First-principles data

* Σ3 (111)[1-10] symmetric tilt CSL boundary in CsCl-type RhAl with Rh substituted by Cl, substituting on the most compressed Rh site, one solute atom per 0.61 nm²: r2SCAN (remark: not checked against measurements) E_seg relative to a substitutional site in bulk RhAl (negative if bound) -2.18 eV